DFT results

ZrCl4/β-Si3N4(0001) with 6.0 F nm⁻² and 6.0 NH nm⁻², coverage 0.67 per nm², intact | ωB97M-V//r²SCAN+rVV10 (remark: not checked against measurements) | binding energy to the surface (negative if bound) -0.73 eV
amorphous In-Ga-Zn-O (In:Ga:Zn = 1:3:6), Zn atom (bonded to 4 O; 3.12 Å from the defect) at interstitial H (charge -1; as a hydroxyl; nearest metals Ga at 2.3 Å, Zn at 2.4 Å, Zn at 2.5 Å, Zn at 2.6 Å and Zn at 2.6 Å) | LAK on r²SCAN geometries (remark: such values missed their lab check; a learned potential made the glass; metals trap two of the electrons, and in HSE06 such forms are almost never as stable as charge +1; includes a lasting rearrangement of the glass) | QCC C_Q for Zn-67 18.8 MHz
amorphous HfO2 with 6.7 OH per nm², C atom (bonded to 3 H and C) of intact adsorbed HexSH, coverage 0.84 per nm² | HSE06 ΔSCF on r²SCAN+rVV10 geometries (remark: its lab check passed, but had no case like this; one small patch, and a learned potential made the glass) | C 1s core-electron binding energy (CEBE) from the adsorbate-free substrate's vacuum level on a scale anchored to one measured line 289.13 eV
wurtzite GaN (#186), N interstitial adjacent to a N interstitial (N_i–N_i), charge +2, atom: N with 2 N at 1.29 to 1.37 Å and 1 Ga at 1.93 Å, part of the defect | PBEsol ΔSCF on r²SCAN geometries (remark: such values missed their lab check; less sure, as charge may have moved towards the hole) | N 1s binding energy shift with respect to the pristine bulk 4.61 eV
first transition state in the aqueous cleavage of the Si-Cl bond of Si(OSiH3)3-Cl (a cluster model of SiO2 with leftover Cl) by F⁻, 3 further explicit waters, etchant at 1 mol/L, associative path; at this point: Si-F forms | B3LYP-D4/C-PCM | r(Si–Cl_leaving) 2.134 angstrom | magnitude of the imaginary vibrational frequency 111 cm⁻¹ | bond-forming Si–F distance 2.339 angstrom | forming bond–leaving group bond angle 177 degrees
non-crystalline SiO2 with 4.1 surface OH groups per square nanometer, reaction [CH3O3S]* + MoO2Cl2 → Cl* + [CH3O3S]MoO2Cl at a full inhibitor layer of methanesulfonic acid (bound by MeSO3H + OH* → CH3SO3* + H2O; 3.4 per nm²), less one molecule per cell,, 1.45 nm² cell, gas at 10 Pa | transition-state theory on ωB97M-V//r²SCAN+rVV10 (remark: not checked against measurements; one patch of a glass that a learned potential made; the slab has a lower form; with estimated vibrations) | decadic logarithm of the rate coefficient in s⁻¹ for reaction out of the adsorbed state at 400 °C 1.3
4H-SiC, Er on the Si site (Er_Si), 4H polytype, quasi-cubic (k) Si site, charge -1 | HSE06 hybrid DFT (remark: from a small supercell, whose images affect the defect strongly) | shortest Er–C distance around Er (×3) 2.17 angstrom | force constant k of the Er–C stretch (3 nearest C atoms) 14.0 eV/Å² | distance between Er and its 4th closest C neighbour 2.21 angstrom | spring constant along the line from erbium to the 4th closest carbon atom 11.9 eV/Å²
Si(001)-2×1 surface without adsorbates, band of the Si-H stretch of SiH bonded to three Si (one mode per cell) at the reacting site after the step SiH3Cl(g) → SiH2Cl* + H* (at the two atoms of one dimer (bare Si and bare Si)), 2.4 nm² cell | rev-vdW-DF2 (remark: the product may have lower forms) | mean length of the bonds involved in the stretch 1.506 angstrom
Ge (#227), periodically ordered alloy containing 1 Si_Ge per 8 Ge lattice sites, neutral Ge7Si cell of symmetry P-43m, in tension along [111], other stresses relaxed | DFT (PBEsol) | true tensile stress at 1% strain 1.40 GPa | true tensile stress at 2.5% strain 3.43 GPa | true tensile stress at 5% strain 6.42 GPa | true tensile stress at 7.5% strain 8.91 GPa | true tensile stress at 10% strain 11.4 GPa | true tensile stress at 12.5% strain 13.0 GPa
wurtzite GaN doped with Hf (12.5% of cation sites), charge-compensated by cation vacancies (4.17% of cation sites), stress-free, one quasi-random Ga40Hf6N48 cell, uniform polarization reversal through the layered hexagonal structure | DFT-LDA (remark: the same calculation in r2SCAN+rVV10 missed its lab check; real films switch at far lower fields) | theoretical intrinsic coercivity from the steepest slope of the polarization-reversal path, forward 26.8 MV/cm | intrinsic switching field from the maximum slope of the energy path, backward 27.0 MV/cm
reaction SiOC(CH3)(CHC(CH3)(O))* → acac* + Si* on Co/Si-terminated CoSi(100), acac: acetylacetonate | r²SCAN+rVV10//rev-vdW-DF2 (remark: the same calculation in rev-vdW-DF2 missed its lab check; the slab's lower magnetic state isn't used) | activation barrier relative to the adsorbed reactant 0.97 eV
protolysis reaction TiCl4(g) + HN(CH3)2(g) → Ti(N(CH3)2)Cl3(g) + HCl(g) | transition-state theory with Eckart tunneling on ωB97M-V//ωB97X-D3(BJ) (remark: this method missed its lab check on rates) | log10 of the reaction efficiency k/k_coll at 100 °C in the high-pressure limit -11.4 | log10 of the reaction efficiency k/k_coll at 200 °C in the high-pressure limit -10.0 | log10 of the reaction efficiency k/k_coll at 300 °C in the high-pressure limit -9.1 | log10 of the reaction efficiency k/k_coll at 400 °C in the high-pressure limit -8.4